DFT results

atomic H adsorbed on Rh(211) precovered with 7.5 C per nm², 1.07 nm² cell
functional: r²SCAN+rVV10//rev-vdW-DF2
remark: the same calculation in rev-vdW-DF2 missed its lab check on clean surfaces; the surface itself rearranges; the search may have missed a lower arrangement of the layer; may include a further rebuilding of the surface; the slab's lower magnetic state isn't used
energy of formation from H2(g): -0.73 eV
change in adsorption energy relative to the clean surface (positive = weaker binding): -0.06 eV

near-interfacial F_i defect in an a-Al2O3/a-InGaZnO4 stack, 6.3 Å into the amorphous InGaZnO4 from interface 2, bonded to 2 In at charge +1, bonded to 2 In + 1 Zn at charge -1, Fermi level at the VBM of amorphous InGaZnO4, against F2 molecules
functional: HSE06 hybrid DFT
remark: one site in one model; includes a wider rearrangement of the stack; the defect moves or rebonds away from this site; not converged with the cell's size; its depth differs with its charge; not checked against measurements
E_f (q = -1): -0.10 eV

near-interfacial Cu_i defect in an a-Al2O3/a-InGaZn4O7 stack, 1.8 Å into the amorphous Al2O3 from interface 1, bonded to 4 O at charge +3, bonded to 4 O at charge +1, Fermi level at the VBM of amorphous InGaZn4O7, against fcc Cu
functional: r2SCAN meta-GGA
remark: one site in one model; not converged with the cell's size; not checked against measurements
E_f (q = +3): -1.34 eV
E_f (q = +2): -1.54 eV

TaCp adsorbed on Si-terminated TaSi2(10-12) precovered with 11.8 Si per nm², 1.53 nm² cell
functional: RPBE//rev-vdW-DF2
remark: the same calculation in rev-vdW-DF2 missed its lab check on clean surfaces
formation energy E_f with respect to solid tantalum and gaseous CH4 and H2: 4.52 eV
change in adsorption energy relative to the clean surface (positive = weaker binding): -0.19 eV

an O vacancy in amorphous In-W-Zn oxide (In:W:Zn = 3:1:2), mean over 4 sites with 1 In + 1 Zn around the O site, Fermi level at the conduction band minimum, against ½O2
functional: HSE06 hybrid DFT
remark: a learned potential made the glass; not checked against measurements; single trapped electrons weren't searched, and may be lower in hybrids
E_f (q = +2): 3.56 eV

cyclo[CCCH2CHCCCHCH] adsorbed on Ir(100)
functional: rev-vdW-DF2
remark: this method missed its lab check
E_f (vs. CH4(g), H2(g)): 7.40 eV

near-interface N vacancy in Si3N4/GaN(1-100), in a-Si3N4, 3.5 Å from interface 2, site bonded to 3 Si, EF at the GaN VBM, referenced to molecular N2
functional: r2SCAN meta-GGA
remark: one site in one model; the defect moves or rebonds away from this site; not checked against measurements
E_f (q = -1): 7.18 eV

Rh(CH2CHCH) adsorbed on Al/Rh-terminated RhAl(110) precovered with 11.9 Al per nm², 1.01 nm² cell
functional: RPBE//rev-vdW-DF2
remark: the same calculation in rev-vdW-DF2 missed its lab check on clean surfaces
formation energy E_f with respect to solid rhodium and gaseous CH4 and H2: 2.04 eV

oxygen interstitial (O_i) in amorphous In-Zn oxide with In:Zn = 1:1, at a site where it rests at charge 0 as a peroxide ion, with O bonded to Zn at 1.99 Å, In at 2.13 Å, Zn at 2.46 Å, and O bonded to Zn at 1.94 Å, In at 2.42 Å, Fermi level at the conduction band minimum, against ½O2
functional: HSE06 (relaxed in HSE06)
remark: a learned potential made the glass; not checked against measurements, and a related check on crystals missed; one site in one model
E_f (q = 0): 0.91 eV

interstitially incorporated O close to where the SiO2 film meets the Si(001) substrate in model 3, position 2.4 Å into a-SiO2 from interface 1, 2 Si nearest neighbours at charge 0, 2 Si nearest neighbours at charge -2, EF at the top of the Si valence band, chemical potential set by O2 molecules
functional: HSE06 hybrid DFT
remark: one site in one model; the defect moves or rebonds away from this site; its depth differs with its charge; not checked against measurements
E_f (q = -1): 1.73 eV

V_Ga close to the coherent Al0.5Ga0.5N/GaN(0001) heterointerface, Al0.5Ga0.5N strained to GaN, interface 1 between Ga-polar GaN (0001) and Al0.5Ga0.5N, 1.0 Å into the GaN, site with 4 N bonds, εF at VBM of GaN, α-Ga reference
functional: HSE06 hybrid DFT
remark: one site in one model; a broken-symmetry spin state; a hybrid's energy for a metal is a doubtful reference; not checked against measurements
E_f (q = +1): 7.14 eV

(O2)_i in a-InGaO (In:Ga = 3:1), averaged over sites adjacent to voids, EF at the CBM, relative to O2 gas
functional: HSE06 (relaxed in HSE06)
remark: a learned potential made the glass; not checked against measurements, and a related check on crystals missed; without dispersion
E_f (q = 0): 1.47 eV
E_f (q = -1): 0.89 eV
E_f (q = -2): 0.71 eV

interstitial C near the interface of SiO2 on the polar faces of 4H-SiC (model 3), 0.6 Å into the amorphous SiO2 from interface 2, the C face, (000-1), of 4H-SiC against SiO2, bonded to 1 C + 1 O at charge +2, bonded to 1 C + 1 H + 1 O + 1 Si at charge -2, Fermi level at the VBM of 4H-SiC, against graphite
functional: HSE06 hybrid DFT
remark: one site in one model; includes a wider rearrangement of the stack; the defect moves or rebonds away from this site; not checked against measurements
E_f (q = -2): 8.40 eV

NH2 adsorbate on Ru(10-15) predosed with 1.2 dmbd per square nanometre, 1.69 nm² cell, dmbd: 2,3-dimethylbutadiene
functional: RPBE//rev-vdW-DF2
remark: the same calculation in rev-vdW-DF2 missed its lab check on clean surfaces
E_f (vs. NH3(g), H2(g)): -0.79 eV

adsorbed CHNH2 on Al/Ru-terminated RuAl(110)
functional: rev-vdW-DF2
remark: this method missed its lab check
formation energy E_f with respect to gaseous CH4, NH3 and H2: 0.65 eV

Al(Me-amd)(C2H5) adsorbed on Al/Cu-terminated θ-CuAl2(101), Me-amd: N,N'-dimethylacetamidinate
functional: r²SCAN+rVV10//rev-vdW-DF2
remark: the same calculation in rev-vdW-DF2 missed its lab check
formation energy relative to Al(s), CH4(g), NH3(g) and H2(g): 3.93 eV

adsorbed CH3CH2CH on Al-terminated Ni2Al3(10-11)
functional: optB88-vdW//rev-vdW-DF2
remark: the same calculation in rev-vdW-DF2 missed its lab check
E_f (vs. CH4(g), H2(g)): 1.36 eV

Ta(NH3)Cp2 adsorbed on N-terminated ε-TaN(10-11)
functional: rev-vdW-DF2
remark: this method missed its lab check
formation energy relative to Ta(s), CH4(g), NH3(g) and H2(g): 7.27 eV

interstitial O near the interfaces of the Hf0.5Zr0.5O2/SiO2/Si(001) structure, 0.1 Å into the amorphous Hf0.5Zr0.5O2 from interface 2, the first interface of SiO2 with Hf0.5Zr0.5O2, bonded to 1 Si + 2 Zr at charge 0, bonded to 1 Si + 2 Zr at charge -2, Fermi level at the VBM of Si, against O2 molecules
functional: HISS
remark: one site in one model; the defect moves or rebonds away from this site; not checked against measurements
E_f (q = 0): 1.12 eV

V_As close to the interface of Al2O3 and As-terminated In0.5Ga0.5As(001), 3.8 Å into the In0.5Ga0.5As from interface 1, the upper As-terminated (001) face of In0.5Ga0.5As against Al2O3, at a site bonded to 2 Ga + 2 In, Fermi level at the VBM of In0.5Ga0.5As, against grey As
functional: HISS
remark: one site in one model; includes a wider rearrangement of the stack; not checked against measurements
E_f (q = +1): 2.27 eV
E_f (q = 0): 3.08 eV

SiH3 adsorbed on a silicon-terminated NbSi2(10-12) slab precovered with 16.9 niobium atoms per nm², lateral cell area: 1.53 nm²
functional: optB88-vdW//rev-vdW-DF2
remark: the same calculation in rev-vdW-DF2 missed its lab check on clean surfaces; the surface itself rearranges; the layer rearranges into a lower form than its reference; an adsorbed state may be short-lived; the layer is metastable
E_f (vs. SiH4(g), H2(g)): -2.01 eV
change in adsorption energy relative to the clean surface (positive = weaker binding): -1.16 eV

adsorbed SiH3SiHSiH3 on NiSi(111) (mixed Ni/Si termination, CH2CHCH2 precoverage 1.7 nm⁻²), lateral cell area: 1.16 nm²
functional: RPBE//rev-vdW-DF2
remark: the same calculation in rev-vdW-DF2 missed its lab check on clean surfaces
E_f (vs. SiH4(g), H2(g)): -0.17 eV
change in adsorption energy relative to the clean surface (positive = weaker binding): 0.13 eV

CH3N(CH3)NH adsorbed on Pt(111)
functional: rev-vdW-DF2
remark: this method missed its lab check
formation energy E_f with respect to gaseous CH4, NH3 and H2: 2.10 eV

low-density a-InGaZnO4 (5.53 g/cm³) with interstitial O, site hosting a peroxo group at defect charge 0, one O neighboring Zn at 1.96 Å and In at 2.13 Å, its partner three In at 2.18, 2.24 and 2.33 Å, Fermi level at the bottom of the conduction band, with respect to 1/2 O2
functional: r2SCAN meta-GGA
remark: a learned potential made the glass; not checked against measurements, and a related check on crystals missed; one site in one model; includes a lasting rearrangement of the glass
E_f (q = -2): -1.10 eV